First-principles data

With PBE, we obtain for a sheet of TiSnSe4 (+4.8% biaxial strain in its plane) a work function Φ of 6.02 eV.